DFT results

ZnSi7As2 [I-4m2, No. 119] / r2SCAN / calculated E_P at the smallest direct gap: 0.06 eV
gamma′-GaSe [R-3m] / r2SCAN / calculated E_P at the smallest direct gap: 2.93 eV
RbKTe2 [P-62m, No. 189] / r²SCAN+rVV10 / calculated E_P at the smallest direct gap: 0.05 eV
Bi2GeS4 [R-3m, No. 166] / r2SCAN / calculated E_P at the smallest direct gap: 0.29 eV
Tl2TaNbO6 [Imma, No. 74] / r2SCAN / calculated E_P at the smallest direct gap: 0.33 eV
In5Ga3Te20 [I-4, No. 82] / r²SCAN+rVV10 / calculated E_P at the smallest direct gap: 1.19 eV
lithium niobite [P63/mmc, No. 194] / r²SCAN+rVV10 / calculated E_P at the smallest direct gap: 3.04 eV
zincblende aluminium antimonide, gap: HSE06, wavelength: 775, thickness: 500 / r2SCAN / calculated E_P at the smallest direct gap: 18.22 eV
Na3Cu3SeS2 [Cmcm, No. 63] / r²SCAN+rVV10 / calculated E_P at the smallest direct gap: 3.36 eV
CuSbTeSe [P63mc, No. 186] / r2SCAN / calculated E_P at the smallest direct gap: 4.74 eV
NbMoO4 [I41md, No. 109] / r²SCAN+U / calculated E_P at the smallest direct gap: 0.10 eV / calculated absorption onset offset E_onset − E_g: 0.08 eV / refractive-index anisotropy at 589 nm: 0.707 / n(589 nm): 2.90
Zn2TaN3 [Imm2], gap: HSE06, wavelength: 589, thickness: 500 / r2SCAN / calculated E_P at the smallest direct gap: 1.96 eV
HgZn4Te5 [R3m, No. 160] / r2SCAN / calculated E_P at the smallest direct gap: 5.29 eV
Ti4O5 [I4/m, No. 87] / r²SCAN+U / calculated E_P at the smallest direct gap: 1.23 eV / calculated absorption onset offset E_onset − E_g: 0.46 eV / refractive-index anisotropy at 589 nm: 2.506 / n(589 nm): 2.69
K3LiCuSiAs3 [P-6] / r2SCAN / calculated E_P at the smallest direct gap: 0.00 eV
stannous tungstate [P2/c, No. 13] / r²SCAN+U / calculated E_P at the smallest direct gap: 0.80 eV / calculated absorption onset offset E_onset − E_g: 0.06 eV / refractive-index anisotropy at 589 nm: 0.326 / n(589 nm): 2.46